[mBEEF] Ta2P3 [P-6m2]: computed E_gap = 0.00 eV
[TASK] Al4CdAs4Se [R3m]: computed E_gap = 2.61 eV
[HSE] PtLaSi [I4_1md], under biaxial strain of -1.5% in the (001) plane, other dimensions fixed: computed E_gap = 0.00 eV; vs experiment: unstrained PtLaSi (tI12, I41md): band gap 0 eV (a metal, no gap)
[GGA-PBEsol] InNb [P2_1/m]: computed E_gap = 0.00 eV
[HSE] Al3GaP2As2 [Cmm2]: computed E_gap = 1.92 eV
[HISS] CuPdCs2Cl6 [I4/mmm]: computed E_gap = 0.00 eV
[HSE] AgLaO [P4/nmm]: computed E_gap = 0.00 eV
[HSE12s] WTaMo4 [Cmmm]: computed E_gap = 0.00 eV
[HSE] Al2RuSc3 [P4/mmm]: computed E_gap = 0.00 eV
[HSE] wurtzite AlSb [P6_3mc], under biaxial strain of -0.75% in the (0001) plane: computed E_gap = 1.65 eV; vs experiment: unstrained AlSb (phase not stated): band gap 1.6 eV (indirect, conduction minimum near X)
[r2SCANh] ZrGeO4 [Cmmm], under biaxial strain of +0.75% in the (001) plane: computed E_gap = 2.87 eV
[HSE03] Sn3Si6C [Imm2]: computed E_gap = 0.00 eV
[HSE] Sn4AuPt [P4/mmm]: computed E_gap = 0.00 eV
[HSE] SnZnCa [P6_3mc], pressure: 1.5 GPa: computed E_gap = 0.00 eV
[SCAN0] RbSbCl3F [P1]: computed E_gap = 5.27 eV
[r2SCAN50] Cs3RbNi2O4 [Amm2]: computed E_gap = 7.42 eV
[DD-r2SCANH] CsBe4P3 [P4/mmm]: computed E_gap = 1.77 eV
[DD-r2SCANH+SOC] Cd4Al3GaAs4O4 [P1], on the lattice of Mg4Al3GaAs4O4: computed E_gap = 1.63 eV
[GGA-PBEsol] Be2PN3 [Cmc2_1]: computed E_gap = 4.74 eV
[BEEF-vdW] GaPdTiLi [F-43m]: computed E_gap = 0.70 eV
[GAM] In4N2PSb [P3m1], under biaxial strain of -3% in the (0001) plane: computed E_gap = 0.00 eV
[mBEEF] ScAlN2 [C2/m]: computed E_gap = 1.32 eV
[DFT-LDA] AlSrSi2 [P-3m1], using the LaAlSi2 cell parameters: computed E_gap = 0.00 eV
[HSEsol] W7Mo2 [P-3m1], using the Ti2W7 cell parameters: computed E_gap = 0.00 eV
[GGA-PBEsol] CdLiNaO2 [P3m1], under biaxial strain of +3% in the (11-20) plane: computed E_gap = 0.81 eV
[r2SCAN+rVV10] In4RbI5 [I4/m], under biaxial strain of +0.75% in the (001) plane: computed E_gap = 1.85 eV
[r²SCAN] K3BiSe4 [Cmmm]: computed E_gap = 0.00 eV
[rev-vdW-DF2] Zr2CuZn6 [P6/mmm], on the lattice of Zr2AgZn6: computed E_gap = 0.00 eV
[HISS] PdLaGe2Si [I4mm], under biaxial strain of -2% in the (100) plane: computed E_gap = 0.00 eV
[mBEEF] HfSc3Ta4Ga4 [I4mm]: computed E_gap = 0.00 eV
[HSE] GeSi3C4 [P-4m2], +1.5% uniaxial strain along [001]: computed E_gap = 2.16 eV
[HSE] Hg2ZnCdSTe3 [Amm2], under biaxial strain of -1.6% in the (001) plane: computed E_gap = 0.64 eV